Calculated properties

hexagonal Au3Ag2In (#187) was studied in WC, where its formation energy equals 0.02 eV per atom.